Calculated properties

When monoclinic Sc3S4 (space group C2/m) (biaxially strained by -0.75% in the (010) plane) is calculated with r²SCAN, the mean density of states in a window of roughly ±0.2 eV centred on E_F is 0.294 states/eV per atom, the total energy per atom referenced to zero strain is 1.294 meV per atom and the average of the two in-plane principal stresses (tension taken as positive) is -1.202 GPa.
When tetragonal MoRh8 (space group I4/mmm) is calculated with PET-OMAD-S (machine-learned potential), the B_0 is 277 GPa.